compound	space group	functional	remark	Sr2HfSnO6–Ca2HfSnO6 mixing energy (I4/m endmembers as reference) [meV/atom]
ordered Sr0.5Ca1.5HfSnO6	#81	MACE-MPA-0 (machine-learned potential)	doubtful: the cell and its end members may not have kept one structure	2.264